DFT results

compound, symmetry, system, functional, remark, CBM depth below vacuum [eV], lab value
Ag2 Ge1 S1 Se2, "Cmc2_1, orthorhombic", "(100) surface, 6.1 Å thick layer", vdW-DF3-opt2, -, 4.6, -
AuGaTe2, Ibam, "sheet, 2 layers", PBEsol+D3, -, 4.6, -
PbZnSeTe, P3m1, "sheet, 3 layers", SOGGA, doubtful, 4.5, -
ordered Hg0.2Zn0.8Te, "Imm2, orthorhombic", "(100) surface, 8.7 Å thick layer", r²SCAN, -, 3.5, -
NiAs-type BaO, P63/mmc, "(10-10) surface, 6.5 Å film", GGA-PBEsol, -, 0.9, BaO (Fm-3m): electron affinity 1.3 eV
Se6 Sn2 Zr1, "R-3, rhombohedral", "2D slab, number of layers: 1", BEEF-vdW, -, 5.9, -
ordered Mg0.5Hg0.5S, "R-3m, rhombohedral", "(11-20) surface, 5.9 Å thick layer", TASK, -, 2.8, -
Br1 Ca1 O1, "C2/m, monoclinic", "2D slab, 3 layers thick", HSE06+D3, -, 3.5, -
BaZnOS, P3m1, "(11-20) surface, 6.0 Å film", HSE12, -, 1.5, -
Al5 As1 N1 P3, "Imm2, orthorhombic", "(010) surface, 7.5 Å thick layer", HSE12, -, 3.8, -
Au1 P1 Sr1, "Cmc2_1, orthorhombic", "(100) surface, 12.0 Å thick layer", r²SCAN, -, 3.5, -
Sn2TeSe6, -, sheet, r²SCAN, -, 5.1, -
Sc2 Se3, "Fddd, orthorhombic", "(001) surface, 11.4 Å thick layer", r²SCAN, -, 4.1, -
NaLiZnTe2, P3m1, "(11-20) surface, 11.0 Å film", r²SCAN, -, 3.0, -
As1 Ru1 Sb1, "P2_1/c, monoclinic", "(010) surface, 12.8 Å thick layer", GGA-PBEsol, -, 4.8, -
ordered GaP0.8Sb0.2, "Cm, monoclinic", "(010) surface, 5.9 Å thick layer", HSE, -, 4.7, -